First-principles data

## NiFe4Hf in F-43m
RPA@PBEsol results
remark: doubtful: it includes the strain energy of another functional's geometry
mixing enthalpy with respect to F-43m HfFe5 and F-43m HfNi5: 105.0 meV per atom